Computed values

- Cu₃SiTe₄ (001) (I4̄2m): r2SCAN+rVV10 WF 5.14 eV
- Y4TaN5 (I4), (130) surface: DFT-r2SCAN WF 1.67 eV
- iron diboride (FeB₂) (Pnma), (210) surface, no spin: DFT-r2SCAN WF 4.60 eV
- MnCo2Ga8 (Cmmm), (100) surface: DFT-r2SCAN WF 3.94 eV